First-principles data

Q: What does PBEsol+D3(BJ) give for the (101) surface plane of cassiterite (tin dioxide) (5.3 Å thin film) (remark: doubtful: it includes the strain energy of another functional's geometry)?
A: The surface formation energy is 1.87 J/m^2.

Q: What does r²SCAN give for a gallium substitutional on titanium (Ga_Ti) in Ti3Se4 (space group P6_3/m, hexagonal) (16.7% Ga-doped)?
A: The DOS near EF (about ±0.4 eV) is 0.610 states/eV per atom.

Q: What does GGA-PBEsol give for neutral platinum on the aluminum site (Pt_Al) (site 4 of 4) in TiWPt2Al4 (space group Pmm2, orthorhombic) (32-atom host supercell, chemical potentials taken from the elemental phases)?
A: The energy of formation is 0.49 eV.

Q: What does r²SCAN+D3(BJ)+SOC give for PtSTe (space group Pm)?
A: The DOS near EF (about ±0.4 eV) is 0.318 states/eV per atom.

Task: estimate the r²SCAN result for Mg3CdZn2S6 (space group R3m, rhombohedral).
Answer: theoretical largest spacing between adjacent energy levels near the Fermi level 2.432 eV and theoretical occupied-unoccupied gap 2.432 eV

Q: What does r²SCAN give for the (110) surface plane of In6AsSb5 (space group Amm2, orthorhombic) (8.4 Å thin film)?
A: The DOS near EF (about ±0.2 eV) is 0.315 states/eV per atom.

Task: estimate the r²SCAN+rVV10 result for a neutral oxygen vacancy (V_O) in Sc3ZnO (space group Pm-3m, cubic) (40 atoms/cell).
Answer: DOS near EF (about ±0.4 eV) 0.513 states/eV per atom

Q: What does HSE give for MgAgBi (space group F-43m)?
A: The theoretical band gap is 0.00 eV.

Q: What does HSE give for Sb substituting for Ag in hcp Ag (space group P63/mmc) (2.08% Sb)?
A: The DOS near EF (about ±0.4 eV) is 0.234 states/eV per atom.

Q: What does TM give for B2 cobalt monosilicide?
A: The DOS near EF (about ±0.4 eV) is 0.589 states/eV per atom, the spin polarization near the Fermi level is -57.57 % and the largest atomic spin magnetic moment is 0.744 μB.

Q: What does HSEsol give for a neutral gold vacancy (V_Au) in PdAu (space group C2/m, monoclinic) (36 atoms/cell)?
A: The DOS near EF (about ±0.4 eV) is 0.553 states/eV per atom.

Task: estimate the HSE12 result for a (0001) surface slab of TaNi3 (film thickness ~13 Å).
Answer: theoretical band gap 0.00 eV

Task: estimate the HSE result for a ruthenium substitutional on silicon (Ru_Si) in Hf5Si3 (space group P6_3/mcm, hexagonal) (substitution level 1/12).
Answer: energy of substitution 1.58 eV

Task: estimate the GGA-PBEsol result for Hf2Cu3Ga (space group Fmmm, orthorhombic).
Answer: DOS near EF (about ±0.4 eV) 0.657 states/eV per atom

Task: estimate the HLE17 result for the (010) surface plane of BeZnTe2 (space group Pna2_1, orthorhombic) (4.1 Å thin film).
Answer: ionization potential 7.10 eV

Q: What does GGA-PBEsol give for a neutral iridium vacancy (V_Ir) in Mg2NbIr (space group F-43m, cubic) (64-atom host supercell, chemical potentials taken from the elemental phases)?
A: The energy of formation is 5.21 eV.

Q: What does GGA-PBEsol give for the (11-20) surface plane of Th2N2S (space group P-3m1, trigonal) (12.0 Å thin film)?
A: The theoretical band gap is 1.39 eV.

Q: What does GGA-PBEsol give for a neutral antimony vacancy (V_Sb) (site 1 of 2) in Al8P5Sb3 (space group Amm2, orthorhombic) (32 atoms/cell)?
A: The theoretical occupied-unoccupied gap is 0.000 eV.

Task: estimate the BLYP result for Zr substituting for Ti in L12 TiIr3 (space group Pm-3m) (1 in 8) (remark: doubtful: it includes the strain energy of another functional's geometry).
Answer: energy of substitution -0.13 eV

Q: What does GGA-PBEsol give for Zr4SiGe7 (space group Cm, monoclinic)?
A: The volume is 17.6 A^3/atom.

Task: estimate the GGA-PBEsol result for Sc3PdO (space group Cmcm, orthorhombic).
Answer: DOS near EF (about ±0.2 eV) 0.833 states/eV per atom, G_Hill 50.46 GPa, Hill-averaged Young's modulus 132.7 GPa, Poisson's ratio (Voigt–Reuss–Hill average) 0.315, longitudinal sound velocity vl (polycrystalline) 5.923 km/s and polycrystalline transverse sound velocity 3.080 km/s

Task: estimate the vdW-DF-cx result for BaRhPd2Ga4 (space group R-3m, rhombohedral).
Answer: DOS near EF (about ±0.2 eV) 0.472 states/eV per atom

Task: estimate the GGA-PBEsol result for neutral lanthanum on the gold site (La_Au) in SrLaAuSTe2 (space group Cmcm, orthorhombic) (36 atoms/cell) (remark: doubtful: the moment doesn't fit the electron count, so bands are partly filled on this k-mesh).
Answer: net spin magnetization integrated over the cell 1.441 μB and largest atomic spin magnetic moment 0.235 μB

Task: estimate the r²SCAN result for the (110) surface plane of LaNi2GeSb (space group P4/nmm, tetragonal) (4.3 Å thin film).
Answer: DOS near EF (about ±0.2 eV) 0.711 states/eV per atom